When zinc telluride [F-43m, #216] is calculated with hybrid DFT (HSE06), the theoretical direct band gap is 2.32 eV. Measurements on it find a band gap of 2.25 eV (zinc blende). We ran hybrid DFT (HSE06) on NaAgGa2O4 [I-4, #82] and found that its theoretical direct band gap is 2.87 eV and its theoretical band-gap energy (incl. SOC) is 2.41 eV. When chalcopyrite silver aluminium telluride is calculated with hybrid DFT (HSE06), the theoretical direct band gap is 2.12 eV. When it is measured, the band gap is 2.2 eV (chalcopyrite). When MgMoF6 [R-3, #148] is calculated with r2SCAN+U, the theoretical direct band gap is 2.04 eV.